DFT results

According to ωB97X-D3(BJ), the transition state of the gas-phase oxidative addition WCp2 + H2 → WH2Cp2 (along the triplet reaction coordinate) has a r_H–H (bond being broken) of 0.86 Å, a H-H Mayer bond order (breaking bond) of 0.62, a W-H distance (shorter forming bond) of 1.94 Å, a W-H Mayer bond order (shorter forming bond) of 0.33, a W-H distance (longer forming bond) of 1.95 Å and a W-H Mayer bond order (longer forming bond) of 0.33.
According to ωB97X-D3(BJ), the gas-phase abstraction Si(CH3)3(N(CH3)2) + H → Si(CH2)(CH3)2(N(CH3)2) + H2 has a distance between the two newly bonded H atoms in the second product of 0.76 Å and a MBO(H–H) for the new bond in product 2 of 1.00.
At the ωB97X-D3(BJ) level, the first-order saddle point on the gas-phase protolysis pathway from SiH₂Cl₂ + H₂O₂ to SiHCl₂OOH + H₂ (reaction path with 2S+1 = 1) shows a length of the forming H–H bond of 1.13 Å and a forming H···H Mayer bond order of 0.34.
At the ωB97X-D3(BJ) level, the gas-phase oxidative addition NbCp(CO)3 + H2 → NbH2Cp(CO)3 shows a d(H–H) of the cleaved bond in the product of 2.03 Å, a Mayer bond order between the formerly bonded H atoms in the product of 0.00, an interatomic distance R(Nb-H) of the newly created bond in the product of 1.79 Å and a partial charge on the product's niobium atom (Hirshfeld scheme) of 0.31 e.
At the ωB97X-D3(BJ) level, the gas-phase reaction CH3CH2OH + SiH(NH2)3 → H2 + Si(NH2)3(OCH2CH3) (second reactant: a molecular model of a hydride on nitride; surface modeled: silicon nitride) shows a H-H distance (new bond in the first product) of 0.76 Å, a H-H Mayer bond order (new bond in the first product) of 1.00, a new Si–O bond length in the second product of 1.65 Å, a second-product Mayer bond order for the newly created Si–O bond of 1.14 and a charge on the silicon centre in the second product by Hirshfeld partitioning of 0.48 e.
At the ωB97X-D3(BJ) level, the transition state of the gas-phase oxidative addition Rh(acac) + H2 → RhH2(acac) (triplet path, step 2 of 2; acac: acetylacetonate) shows a scissile H–H bond distance of 1.86 Å, a Mayer bond order of the hydrogen–hydrogen bond that breaks during the reaction of 0.07, a rhodium–hydrogen distance of the shorter bond formed during the reaction of 1.54 Å, a rhodium–hydrogen Mayer bond order for the shorter bond formed during the reaction of 0.95, a rhodium–hydrogen distance of the longer bond formed during the reaction of 1.57 Å and a Mayer BO of the longer Rh-H bond created by the reaction of 0.94.
At the ωB97X-D3(BJ) level, the gas-phase oxidative-addition TS for Co(CH₂CHCH₂)(CO)₂ + H₂ → CoH₂(CH₂CHCH₂)(CO)₂ (spin multiplicity 1, reaction step 2/2) shows a scissile H–H bond distance of 1.44 Å, a Mayer bond order of the hydrogen–hydrogen bond that breaks during the reaction of 0.21 and a d(Co–H) for the bond formed by the reaction of 1.46 Å.
At the ωB97X-D3(BJ) level, the gas-phase oxidative addition Rh(C2H4)Cp + H2 → RhH2(C2H4)Cp shows a d(H–H) of the cleaved bond in the product of 1.71 Å, a Mayer bond order between the formerly bonded H atoms in the product of 0.07, an interatomic distance R(Rh-H) of the newly created bond in the product of 1.54 Å, a Rh–H Mayer bond order in the product (new bond) of 0.84 and a partial charge on the product's rhodium atom (Hirshfeld scheme) of 0.30 e.
According to ωB97X-D3(BJ), the transition state of the gas-phase silylation SiH(CH3)3 + SiH4 → CH3Si(CH3)2SiH3 + H2 (singlet path) has a length of the forming H–H bond of 0.93 Å and a forming H···H Mayer bond order of 0.51.
At the ωB97X-D3(BJ) level, the transition state of the gas-phase silylation WH2Cp2 + SiH4 → WH(SiH3)Cp2 + H2 (reaction path with 2S+1 = 1) shows a length of the forming H–H bond of 1.30 Å and a forming H···H Mayer bond order of 0.18.
At the ωB97X-D3(BJ) level, the gas-phase oxidative addition Ru(acac)2(CO) + H2 → RuH2(acac)2(CO) (acac: acetylacetonate) (remark: a species has a lower, rearranged form) shows a d(H–H) of the cleaved bond in the product of 2.70 Å, a Mayer bond order between the formerly bonded H atoms in the product of 0.00, an interatomic distance R(Ru-H) of the newly created bond in the product of 1.60 Å, a Ru–H Mayer bond order in the product (new bond) of 0.69 and a partial charge on the product's ruthenium atom (Hirshfeld scheme) of 0.45 e.
At the ωB97X-D3(BJ) level, the reactant complex of the gas-phase reaction MoH2Cp2 + Si(OH)2(OSiH3)2 → MoH(OSi(OH)(OSiH3)2)Cp2 + H2 (singlet; second reactant: a molecular model of a geminal silanol; surface modeled: silica) shows an interatomic distance for the H-H bond made in the reaction of 1.92 Å and a MBO(H–H) for the bond made in the reaction of 0.00.